When TaCoAg (Cmcm) (-0.8% uniaxial strain along [010]) is calculated with r²SCAN, the N(E) within ~0.2 eV of EF is 0.593 states/eV per atom, the elastic strain energy is 0.559 meV per atom and the uniaxial normal stress (compression negative) is -1.272 GPa.
When NbSnS2Se2 (R3m) (at 3 GPa) is calculated with HSE06+D3(BJ), the N(E) within ~0.2 eV of EF is 0.426 states/eV per atom.
When Ba2 Pd1 Rh1 Sn4 (Amm2) ((100)-plane biaxial strain: +3%, cell clamped out of plane) is calculated with GGA-PBEsol (remark: doubtful: the k-mesh, or the interpolation on it, may be too coarse), the N(E) within ~0.2 eV of EF is 0.481 states/eV per atom.
We ran r²SCAN on Pd2NiSn4 (R-3m) (+3% uniaxial strain along [1-100]) and found that its N(E) within ~0.2 eV of EF is 0.352 states/eV per atom, its elastic strain energy is 4.259 meV per atom and its uniaxial normal stress (compression negative) is 2.269 GPa.
When As2 Li1 Sr1 Zn1 (I-4m2) is calculated with r²SCAN, the N(E) within ~0.2 eV of EF is 0.398 states/eV per atom.
When Mn1 Pt7 (I4/mmm) is calculated with r²SCAN, the N(E) within ~0.2 eV of EF is 0.970 states/eV per atom, the spin polarization P close to the Fermi level is 16.47 % and the largest on-site spin moment is 4.070 μB.
When In2 O4 Si1 Zn1 (C2/m) (biaxially strained by +4.5% in the (001) plane) is calculated with SCAN+rVV10, the N(E) within ~0.2 eV of EF is 0.039 states/eV per atom.
When Co3 Cr1 Te4 (P-43m) is calculated with MGGAC, the N(E) within ~0.2 eV of EF is 0.560 states/eV per atom, the spin polarization P close to the Fermi level is 47.03 % and the largest on-site spin moment is 2.609 μB.
We ran rSCAN on Co3 Cu1 (P-6m2) and found that its N(E) within ~0.2 eV of EF is 0.880 states/eV per atom, its average vF is 3.046 10⁵ m/s, its spin polarization P close to the Fermi level is -69.68 % and its largest on-site spin moment is 1.794 μB.
When Zr4RuCo (I422) is calculated with MS2, the N(E) within ~0.2 eV of EF is 0.922 states/eV per atom.
We ran LDA on Ir1 Pd3 Y2 (R-3m) (at p = 8 GPa) and found that its N(E) within ~0.2 eV of EF is 0.749 states/eV per atom.
When Co3 Cu1 Ta2 (R-3m) is calculated with r²SCAN, the N(E) within ~0.2 eV of EF is 0.900 states/eV per atom, the Voigt–Reuss–Hill shear modulus is 125.5 GPa, the Young's modulus (Voigt–Reuss–Hill average) is 323.3 GPa, the stiffness matrix element C11 is 441.4 GPa, the stiffness matrix element C12 is 155.1 GPa and the stiffness matrix element C13 is 162.6 GPa.
We ran r²SCAN on Ge1 Mn2 Ni4 Si1 (P4/mmm) and found that its N(E) within ~0.2 eV of EF is 0.567 states/eV per atom, its spin polarization P close to the Fermi level is -32.45 % and its largest on-site spin moment is 3.769 μB.
We ran LAK on Cd1 Sn1 Te2 (P4/mmm) and found that its N(E) within ~0.2 eV of EF is 0.182 states/eV per atom and its average vF is 7.173 10⁵ m/s.
We ran WC on Zr4TiIn5 (P4/mmm) and found that its N(E) within ~0.2 eV of EF is 0.725 states/eV per atom.
We ran r²SCAN on simple hexagonal Si (P6/mmm) and found that its N(E) within ~0.2 eV of EF is 0.345 states/eV per atom and its average vF is 15.19 10⁵ m/s.
When Al1 Hf1 Ti6 (P-6m2) is calculated with r²SCAN, the N(E) within ~0.2 eV of EF is 0.812 states/eV per atom.
We ran r2SCAN+rVV10 on Ge1 V7 (Pm-3) and found that its N(E) within ~0.2 eV of EF is 0.862 states/eV per atom.
When Ga1 N1 Nb3 (Cmcm) (biaxially strained by -0.8% in the (001) plane) is calculated with optB88-vdW, the N(E) within ~0.2 eV of EF is 0.493 states/eV per atom.
We ran HSE on Co1 Ge1 (P6_3/mmc) (initially P63/mmc) and found that its N(E) within ~0.2 eV of EF is 0.309 states/eV per atom and its average vF is 7.831 10⁵ m/s.
We ran r²SCAN on Ge2 Ni3 Ru1 Si2 (Amm2) ([010] axis strained uniaxially by -1%) and found that its N(E) within ~0.2 eV of EF is 0.196 states/eV per atom, its elastic strain energy is 0.280 meV per atom and its uniaxial normal stress (compression negative) is -0.481 GPa.
When Co1 Cu4 Nb1 (F-43m) is calculated with r²SCAN, the N(E) within ~0.2 eV of EF is 0.365 states/eV per atom.
When Ni5 Sc4 Ti1 (P4/mmm) is calculated with SG4, the N(E) within ~0.2 eV of EF is 0.835 states/eV per atom.
We ran HSE12 on Hf5 Mg1 (P-62m) (in the unit cell of MgAg5) and found that its N(E) within ~0.2 eV of EF is 0.354 states/eV per atom.
We ran rev-vdW-DF2 on Pb5Sn3 (P4/mmm) (remark: doubtful) and found that its N(E) within ~0.2 eV of EF is 0.444 states/eV per atom.
We ran r²SCAN on Co4 Pd1 Pt2 (R3m) and found that its N(E) within ~0.2 eV of EF is 0.903 states/eV per atom, its spin polarization P close to the Fermi level is -66.74 % and its largest on-site spin moment is 2.104 μB.
We ran SCAN+rVV10 on Hg2 Mg1 S1 Se2 (P-3m1) (in the unit cell of Cd2MgSSe2) and found that its N(E) within ~0.2 eV of EF is 0.360 states/eV per atom.
When Ti3GaC (Pm-3m) (+3% biaxial strain in the (001) plane) is calculated with LDA, the N(E) within ~0.2 eV of EF is 0.733 states/eV per atom.
We ran vdW-DF-cx on C2 Si1 V1 (R3m) and found that its N(E) within ~0.2 eV of EF is 0.531 states/eV per atom and its average vF is 2.526 10⁵ m/s.
When Al3 Au1 Y4 (Pmm2) is calculated with LDA, the N(E) within ~0.2 eV of EF is 0.937 states/eV per atom.
We ran HISS on Co1 Cu2 In4 (R-3m) and found that its N(E) within ~0.2 eV of EF is 0.277 states/eV per atom, its spin polarization P close to the Fermi level is 18.10 % and its largest on-site spin moment is 1.758 μB.
We ran LDA on Fe3 Ta1 (Pm-3m) and found that its N(E) within ~0.2 eV of EF is 1.107 states/eV per atom, its average vF is 3.417 10⁵ m/s, its spin polarization P close to the Fermi level is -37.54 %, its Voigt–Reuss–Hill shear modulus is 104.8 GPa, its Young's modulus (Voigt–Reuss–Hill average) is 279.7 GPa and its stiffness matrix element C11 is 355.7 GPa.